Computed values

ZnNiP2O7 in P21/c | r2SCAN+U | incompressibility 131 GPa